First-principles data

When Sr₄Cu₄ScAl₃N₄ (I4mm, no. 107) is calculated with r²SCAN+D3(BJ)-ATM+SOC (remark: doubtful: it includes the strain energy of another functional's geometry), the energy of mixing ΔE_mix (reference states: SrCuAlN and SrCuScN, both in space group P4/nmm) is 1.286 meV per atom.